Simulation summary

| Formula | Symmetry | Functional | Onset of direct absorption at 1 per μm [eV] | Calculated onset above band gap [eV] | Onset of direct absorption at 10 per μm [eV] | Direct absorption at 589 nm [per μm] | Efficiency of an ideal solar cell 0.5 μm thick by direct absorption [%] |
|---|---|---|---|---|---|---|---|
| NaMnICl$_2$ | P2$_1$/m | r2SCAN+U+rVV10 shifted to the HSE06 gap | 4.60 | 0.20 | 4.92 | 0.00 | 0.0 |